[PET-OMAD-S (machine-learned potential)] CaTa2O6 (C2/m): shear modulus (VRH average) = 51.71 GPa, modulus of elasticity (Hill average) = 132.6 GPa, ν_VRH = 0.282, longitudinal sound speed in the polycrystalline material = 5.034 km s⁻¹, speed of sound (shear waves, polycrystal) = 2.774 km s⁻¹, Debye temperature ΘD from the average sound velocity = 384.9 K
[MACE-MPA-0 (machine-learned potential)] LaZnAl2Si (I4mm): lowest q = 0 optical phonon frequency ν_opt (minus sign if imaginary) = 99.44 1/cm
[PET-OMat-S (machine-learned potential)] TiRuNiZn (No. 47): shear modulus (VRH average) = 78.41 GPa, modulus of elasticity (Hill average) = 205.6 GPa, ν_VRH = 0.311, longitudinal sound speed in the polycrystalline material = 5.804 km s⁻¹, speed of sound (shear waves, polycrystal) = 3.039 km s⁻¹, Debye temperature ΘD from the average sound velocity = 426.6 K
[r2SCAN] CaCdSn (No. 186): electronic density of states near the Fermi level (within about 0.2 eV) = 0.080 states/eV per atom
[PBEsol] Al₄SeS₅ (No. 1) (remark: doubtful): electron effective mass m* = 0.27 m_e
[r2SCAN+rVV10] FeOsC₈O₈ (No. 12): hole effective mass mh* harmonically averaged over directions = 2.622 m_e, largest normal-mode wavenumber at the simulation cell's Brillouin-zone center = 2181 1/cm, enthalpy of mixing ΔH_mix from the Ibam end members OsC₄O₄ and FeC₄O₄ = -0.218 meV atom⁻¹
[SG4] BaSrMgAs₂ (No. 36): electron effective mass m* = 0.31 m_e
[PBEsol] In₃AlSb₂As₂ (No. 160), biaxially strained by +1.2% in the (0001) plane: volume = 30 Å³/atom
[SevenNet-l3i5 (machine-learned potential)] Sc₂O (No. 164) (remark: without LO-TO splitting): highest phonon wavenumber at q = 0 (without LO–TO splitting) = 480 1/cm
[PET-MAD-S 1.6 (machine-learned potential)] MgHf2B6 (P6/mmm): bulk modulus = 169 GPa
[LDA] InAlP₂ (No. 25): volume = 22 Å³/atom
[r2SCAN+SOC] VP₂ (No. 12): electronic density of states near the Fermi level (within about 0.2 eV) = 0.132 states/eV per atom